First-principles data

Ta3WC4 [Pmmm] by DFT (LDA) => formation enthalpy -0.5 eV/atom